Computed values

1. freestanding (0001)-oriented α-Al2O3 (corundum structure, R-3c) film 7 cation layers thick, indexed on a 4.8 × 4.8 × 13.0 Å cell, 2×2 cell, bare, doped with 1 Y for Al per 78 Å² cell, dopants in the second cation layer: r2SCAN+rVV10 (remark: not checked against measurements) layer-resolved mean bond-vector change on doping, cation layer 7 from the dopant side 0.00 angstrom
2. a free-standing (01-12) film of 8 cation layers cut from α (corundum, R-3c) Al2O3, indexed on a 4.8 × 4.8 × 13.0 Å cell, 2×2 cell, bare, doped with 2 Mg for Al and 1 O vacancy per 97 Å² cell, dopants in the outermost cation layer: r2SCAN+rVV10 (remark: not checked against measurements) layer-resolved mean bond-vector change on doping, cation layer 7 from the dopant side 0.00 angstrom, layer-resolved mean bond-vector change on doping, cation layer 8 from the dopant side 0.00 angstrom